We ran HSE06+rVV10 on r2SCAN+rVV10 geometries on one Ni atom on free-standing monolayer 1T-PtS2 with one S vacancy in the upper face (remark: not checked against measurements; assumes that the spin changes freely) and found that its ΔE‡ for downward passage through the sheet, relative to the landing site on the upper face is 2.40 eV and its E_a for penetration of the sheet from below, from the landing site is 1.60 eV.
We ran optB88-vdW//r2SCAN+rVV10 on the reaction WOCl4 → WOCl3* + Cl* at a full inhibitor layer of butanethiol (bound by BuSH → C4H9* + S* + ½ H2; 2.7 per nm²) on bare W(110) slab (surface cell area 1.48 nm²) (remark: not checked against measurements; the inhibitors move aside, over an unknown barrier) and found that its reaction energy to the adsorbed products, relative to the separated reactants is -2.21 eV.
We ran BEEF-vdW on rev-vdW-DF2 geometries on an ordered monolayer of the alkyne C20H38 (Ge-H* + R-C≡CH → Ge-CH=CHR*, R = octadecyl) on Ge(100)-(2×1):H with one H per dimer Ge (3.13 molecules/nm², 1 per cell) (remark: not checked against measurements) and found that its energy of reaction per attached molecule starting from the unfunctionalised substrate and the gas (negative if downhill) is -2.83 eV.
We ran ωB97X-D3(BJ) on the complexed product pair [CH₂CH₂SH···Si(OH)(OSiH₃)₃] from the reaction of CH₃CH₂SH with Si(O)(OSiH₃)₃ in the gas phase (doublet; second reactant: a molecular model of a non-bridging oxygen, which is an Si-O radical; surface modeled: silica) and found that its d(C–H) for the bond broken by the reaction is 3.10 Å, its bond order (Mayer) of the C–H bond broken on going from reactants to products is 0.00, its r_O–H (bond formed during the reaction) is 0.97 Å and its Mayer bond order for the oxygen–hydrogen bond established in the course of the reaction is 0.89.
When a Cl_Se-N_Se pair in 2H-tungsten diselenide (space group P6₃/mmc) (2H polytype, at the measured lattice, charge 0, atom: N with 3 W at 2.00 Å, part of the defect) is calculated with HSE06 ΔSCF on r2SCAN geometries (remark: such values missed their lab check), the N 1s BE shift referenced to the nitrogen-on-selenium defect with charge -1 is 0.65 eV.
We ran rev-vdW-DF2 on CoSi(100) slab with Co/Si termination and a SiF adsorbate layer (supercell area of 1.17 nm²) (remark: not checked against measurements; lies above a mixture of thinner and denser layers in rev-vdW-DF2) and found that its adsorbate formation energy, averaged over all adsorbates at 13.7/nm², with respect to HF(g), SiH₄(g) and H₂(g) is -1.38 eV.
We ran B2GP-PLYP-D3(BJ)//ωB97X-D3(BJ) on the reaction SiH₃(g) → SiH₂(g) + H(g) (remark: not checked against measurements) and found that its BDE(0 K) is 2.95 eV.
We ran one-shot HSE06 on r2SCAN+rVV10 orbitals and geometries on a free-standing (101) film of 4 cation layers cut from polar orthorhombic (Pmn21) HfO2 (indexed on a 3.4 × 5.1 × 3.8 Å cell, bare, faces named by its polarization as cut) (remark: not checked against measurements; the film left that phase as it relaxed, and what it became depends on the search) and found that its slab energy in excess of the bulk crystal divided by the total area of both surfaces is 1.245 J/m2 and its energy with respect to the bulk monoclinic (P21/c) phase is 644.0 meV per cation.
When the BCl + H⁺ + 2e⁻ channel in the electron ionization of gas-phase BHCl is calculated with ωB97M-V//ωB97X-D3(BJ) (remark: not checked against measurements), the 0 K thermochemical threshold energy is 16.05 eV.
When a surface Ni atom (bonded to 6 Al and 4 Ni, and to I of the adsorbate; 0.1 Å below the adsorbate-free surface's top heavy atom; one of 2 alike) beside intact adsorbed TiI4 on clean NiAl(110) surface (adsorbed at an areal density of 1.08/nm²) is calculated with r2SCAN ΔSCF on r2SCAN+rVV10 geometries (remark: its lab check passed, but had no case like this; at best metastable, as a reacted form is lower), the Ni 2p3/2 core-level binding energy relative to E_F (calibrated against one experimental peak) is 852.54 eV, the Ni 2p3/2 CLS relative to the substrate component is -0.34 eV, the ΔBE_initial(Ni 2p3/2) vs. substrate peak is -0.26 eV and the final-state component of the Ni 2p3/2 CLS (referenced to the substrate line) is -0.08 eV.
When gaseous IrHF⁺ (triplet, cation of: fluorohydridoiridium) is calculated with ωB97M-V//ωB97X-D3(BJ) (remark: the singlet is spin-contaminated, so the true gap is probably about twice this), the electronic energy of the singlet state with respect to the triplet state is 0.30 eV.
When a Zn atom (with a share of the trapped electrons; neighbours O at 1.92 and 1.94 Å; nearest metal Ga at 2.55 Å; 1.4 Å from the defect) at an O vacancy (charge 0; the missing O was bonded to 1 Ga and 2 Zn; nearest metals Zn at 1.4 Å, Zn at 1.6 Å, Ga at 1.6 Å, Zn at 3.5 Å and Ga at 3.6 Å) in reduced-density amorphous InGaZnO₄ (ρ = 5.24 g cm⁻³) is calculated with HSE06 ΔSCF on r2SCAN geometries (remark: not checked against measurements; a learned potential made the glass), the XPS chemical shift ΔE_b of the Zn 2p level relative to its mean in the defect-free film is 0.37 eV.
We ran rev-vdW-DF2//r2SCAN+rVV10 on the reaction [C4H9S]* + AlCl3 → Cl* + [C4H9S]AlCl2 at a full inhibitor layer of butanethiol (bound by BuSH → C4H9S* + ½ H2; 5.7 per nm²) on bare Ru(0001) (1.57 nm² cell) (remark: not checked against measurements) and found that its reaction energy to the adsorbed products, relative to the separated reactants is 0.91 eV.
We ran r2SCAN+rVV10 on Sn_Se in cristobalite-like germanium diselenide (space group I-42d) and found that its minimum Sn–Se interatomic distance in charge state +2 is 2.78 Å, its magnitude of the Sn displacement from its lattice site for defect charge +2 is 1.74 Å, its minimum Sn–Ge interatomic distance in charge state 0 is 2.77 Å, its magnitude of the Sn displacement from its lattice site for defect charge 0 is 1.12 Å, its minimum Sn–Ge interatomic distance in charge state -2 is 2.73 Å and its magnitude of the Sn displacement from its lattice site for defect charge -2 is 0.96 Å.
When the (221) surface of NiSi₂ (nickel disilicide) (fluorite structure, unreconstructed, terrace ending in a whole Si-Ni-Si layer, vicinal to (111), third lowest-energy edge termination in PBEsol at midway chemical potentials, whose least coordinated atom is Si with 4 neighbours, with 1 more Si atom per period than the crystal and its terraces would have) is calculated with RPBE on rescaled PBEsol geometries (remark: not checked against measurements), the work function is 4.7 eV.
We ran binary-encounter-Bethe (BEB) theory on Hartree-Fock orbitals with an ωB97M-V threshold on gaseous In(vinyl)3 (name: trivinylindium) (remark: not checked against measurements) and found that its σ_ion (total, electron impact, 10 eV) is 0.260 Å², its σ_ion (total, electron impact, 12 eV) is 1.64 Å², its σ_ion (total, electron impact, 15 eV) is 3.85 Å², its σ_ion (total, electron impact, 20 eV) is 7.75 Å², its σ_ion (total, electron impact, 30 eV) is 13.4 Å² and its σ_ion (total, electron impact, 50 eV) is 18.0 Å².
When the reaction [C2H3O2]* + Ru(acac)3 → acac* + [C2H3O2]Ru(acac)2 (Ru(acac)3 = tris(acetylacetonato)ruthenium) at a full inhibitor layer of acetic acid (bound by AcOH + NH2* → C2H3O2* + NH3; 4.3 per nm²), less one molecule per cell, on amorphous Si₃N₄ film surface with NH₂ and NH site densities of 4.3 and 4.3 nm⁻², respectively (lateral cell area 1.16 nm², under 10 Pa of gas) is calculated with transition-state theory on HSE06-D3(BJ)//r2SCAN+rVV10 (remark: not checked against measurements; its edge-sharing tetrahedra may be unusually reactive; one patch of a glass that a learned potential made; the slab has a lower form; with estimated vibrations), the log10(r_net / s⁻¹) per site at 150 °C, competing reactions neglected is -34.7, the log10(r_net / s⁻¹) per site at 250 °C, competing reactions neglected is -28.8 and the log10(r_net / s⁻¹) per site at 350 °C, competing reactions neglected is -24.8.
When the reaction BH₃(g) → BH₂(g) + H(g) is calculated with ωB97M-V//ωB97X-D3(BJ) (remark: not checked against measurements), the BDE(0 K) is 4.52 eV.
When La-doped wurtzite Al₀.₇₅Sc₀.₂₅N with La on 8.33% of cation sites (zero pressure, single Al₃₂Sc₁₂La₄N₄₈ SQS realization, uniform (no nucleation or domain walls) switching through the layered hexagonal structure) is calculated with r2SCAN (remark: the same calculation in r2SCAN+rVV10 missed its lab check; real films switch at far lower fields), the forward intrinsic coercive field (maximum-slope estimate from the switching path) is 23.3 MV/cm and the ideal coercive field from the steepest point of the switching energy profile, backward is 23.1 MV/cm.
We ran r2SCAN+rVV10 on 6-atom tungsten cluster on the (111) surface of silver (unreacted with the surface) (remark: this method missed its lab check; rests on an intact structure that is metastable against reacting with the surface) and found that its energy of the heaped or upright form less the flat-lying form is -1.06 eV.
When the ligand transfer O* + CCl4 → O-CCl3* + Cl*, which hands Cl to a top Sn atom (originally bonded to 5 O) on pristine rutile SnO₂(110) (1.29 nm² supercell) is calculated with HSE06-D3(BJ)//r2SCAN+rVV10 (remark: not checked against measurements; sensitive to the slab's thickness), the binding energy of the reactant on the surface before reaction (negative if bound) is -0.93 eV and the ΔE_rxn (separated reactants → product, most favourable site found) is -2.70 eV.
When the gas-phase dissociative electron attachment e⁻ + triaz → (CH3)2CHNNN⁻ + iPr (parent molecule: the neutral radical of the 1,3-diisopropyltriazenido ligand) is calculated with PBE0-D3(BJ)//ωB97X-D3(BJ) (remark: not checked against measurements), the 0 K thermochemical threshold energy is 0.62 eV.
When interstitial Fe in α-Al2O3 (space group R-3c) (charge -1, spin 1/2, about C1 symmetry, nucleus: Al with 6 O at 1.73 to 2.02 Å, 4.49 Å from the atom with the most spin) is calculated with DD-PBE0 on HSE06 geometries (remark: this charge is never the stable one; the isotropic part lacks core polarization), the ²⁷Al isotropic hyperfine coupling constant is -22.0 MHz and the b(²⁷Al) = (A_∥ − A_iso)/2 is -0.75 MHz.
When a 5-atom Mo cluster on Ir(111) (lowest form found, unreacted with the surface) is calculated with PBEsol (remark: the same calculation in r2SCAN+rVV10 missed its lab check; rests on an intact structure that is metastable against reacting with the surface), the E_(N−1) + E_1 − E_N (adsorbed clusters and isolated adatom) is 0.70 eV.